rhombohedral NaAgTl₂F₆ (R3, #146), thallium-site silicon (6-fold site), 1 in every 6 substituted by DFT-PBEsol → net spin moment of the cell 1 μB, largest spin moment on one atom 0.232 μB
orthorhombic TiMnO₄ (Cccm, #66), neutral vacancy on the titanium sublattice, 36-atom supercell by r²SCAN+rVV10 → net spin moment of the cell 14 μB, largest spin moment on one atom 2.594 μB
normal spinel magnesium aluminate, aluminum-site zinc, 1 in every 16 substituted by MGGAC → net spin moment of the cell 1.017 μB, largest spin moment on one atom 0.155 μB
tetragonal SrCu₂B₂O₆ (I4/mcm, #140), neutral fluorine interstitial, 44-atom supercell by DFT-PBEsol (remark: not the ground state) → net spin moment of the cell 7 μB, largest spin moment on one atom 0.638 μB
hexagonal Tl₃BO₃ (thallium(I) orthoborate) (P6₃/m, #176), neutral vacancy on the thallium sublattice, 28-atom supercell by r²SCAN+rVV10 (remark: doubtful) → net spin moment of the cell 0.335 μB, largest spin moment on one atom 0.023 μB
monoclinic SrVP₂O₈ (C2/m, #12), neutral vacancy on the oxygen sublattice (site 3 of 3), 48-atom supercell by DFT-PBEsol → net spin moment of the cell 4 μB, largest spin moment on one atom 0.835 μB
Mg2SeTe (Cm), As substituting for Se (site 2 of 2), 1 in 12 by DFT-PBEsol → net spin moment of the cell 1 μB, largest spin moment on one atom 0.373 μB
cubic double perovskite strontium aluminum niobate, niobium-site iridium, 1 in every 4 substituted by DFT-PBEsol → net spin moment of the cell 2 μB
In4Al3PAs6 (R3m), Ti substituting for In (site 1 of 4), 1 in 12 by DFT-PBEsol (remark: doubtful: it relaxed to a cell whose proportions differ from the given one's by over 8%) → net spin moment of the cell 0.993 μB, largest spin moment on one atom 0.695 μB
orthorhombic VSe (vanadium monoselenide) (Cmcm, #63), vanadium-site tin, 1 in every 16 substituted by DFT-PBEsol → net spin moment of the cell 3 μB, largest spin moment on one atom 2.206 μB
CaV2O5 (Pmmn), Ir substituting for V, 1 in 8 by DFT-PBEsol → net spin moment of the cell 0.000 μB, largest spin moment on one atom 0.738 μB
davemaoite (calcium metasilicate) (Pm-3m, #221), calcium-site cobalt, with 25% cobalt by DFT-r2SCAN → net spin moment of the cell 3 μB
trigonal lithium niobate, niobium-site ruthenium, 1 in every 8 substituted by DFT-r2SCAN → net spin moment of the cell 3 μB
rhombohedral bismuth ferrite (R3c, #161), oxygen-site arsenic, 1 in every 18 substituted by DFT-r2SCAN → net spin moment of the cell 0.998 μB, largest spin moment on one atom 3.945 μB
hexagonal YSeF (yttrium fluoroselenide) (P6₃/mmc, #194), selenium-site bismuth, 1 in every 18 substituted by optB88-vdW → net spin moment of the cell 1 μB, largest spin moment on one atom 0.466 μB
rhombohedral CsClF₆ (R-3m, #166), chlorine-site selenium, 1 in every 4 substituted by DFT-PBEsol → net spin moment of the cell 1 μB, largest spin moment on one atom 0.160 μB
monoclinic aluminum niobate, niobium-site cadmium, with 25% cadmium by DFT-r2SCAN → net spin moment of the cell 3 μB, largest spin moment on one atom 1.019 μB
monoclinic MgPb₄Se₅ (C2/m, #12), lead-site gallium (site 1 of 2), 1 in every 12 substituted by TASK (remark: doubtful) → net spin moment of the cell 0.984 μB
trigonal RbFeS₂O₈ (P-3, #147), oxygen-site fluorine (4-fold site), 1 in every 24 substituted by r²SCAN+rVV10 (remark: not the ground state) → net spin moment of the cell 14 μB, largest spin moment on one atom 3.938 μB
MgCu2SiSe4 (Pmn21), Sb substituting for Si, 1 in 4 by r²SCAN+rVV10 → net spin moment of the cell 1 μB, largest spin moment on one atom 0.118 μB
orthorhombic PNO (I2₁2₁2₁, #24), neutral vacancy on the nitrogen sublattice, 48-atom supercell by r²SCAN+rVV10 → net spin moment of the cell 1 μB, largest spin moment on one atom 0.121 μB
orthorhombic Ag₂Cu₂O₃ (C222, #21) by DFT (LDA) → net spin moment of the cell 0.000 μB, largest spin moment on one atom 0.000 μB
triclinic La₂W₂O₉ (P-1, #2), oxygen-site phosphorus (site 7 of 9), 1 in every 18 substituted by DFT-PBEsol → net spin moment of the cell 1 μB, largest spin moment on one atom 0.402 μB
tetragonal V₃Mn₂Fe (P4/mmm, #123), manganese-site chromium, 1 in every 8 substituted by optPBE-vdW (remark: doubtful) → net spin moment of the cell 2.308 μB
Co₃B₂O₆ kotoite, cobalt-site copper (site 1 of 2), 1 in every 12 substituted by DFT-r2SCAN (remark: not the ground state) → net spin moment of the cell 34 μB, largest spin moment on one atom 2.674 μB
KMgCuS2 (P-1), P substituting for S, 1 in 12 by DFT (LDA) → net spin moment of the cell 1 μB, largest spin moment on one atom 0.376 μB
Li2NbO3 (C2/m), Zn substituting for Li (site 3 of 3), 1 in 12 by DFT-PBEsol (remark: doubtful: the moment doesn't fit the electron count, so bands are partly filled on this k-mesh) → net spin moment of the cell 0.511 μB, largest spin moment on one atom 0.061 μB
alpha-AgGaO2 (R-3m), Pb substituting for Ag, 1 in 7 by DFT-r2SCAN → net spin moment of the cell 0.964 μB, largest spin moment on one atom 0.088 μB
trigonal ordered K₁.₅Na₀.₅PO₃F (P-3m1, #164), neutral vacancy on the potassium sublattice (6-fold site), 28-atom supercell by r²SCAN+D3(BJ) (remark: doubtful) → net spin moment of the cell 1 μB
monoclinic SrAlSiN₃ (P2₁, #4), neutral aluminum on the strontium site, 48-atom supercell by DFT (LDA) → net spin moment of the cell 0.999 μB, largest spin moment on one atom 0.149 μB
1T-PtS2 (P-3m1), Bi substituting for Pt, 1 in 9 by rVV10 (remark: doubtful: the moment doesn't fit the electron count, so bands are partly filled on this k-mesh) → net spin moment of the cell 0.828 μB, largest spin moment on one atom 0.072 μB
Ruddlesden-Popper SrGd₂Al₂O₇, neutral vacancy on the gadolinium sublattice, 48-atom supercell by DFT-r2SCAN → net spin moment of the cell 46 μB, largest spin moment on one atom 6.920 μB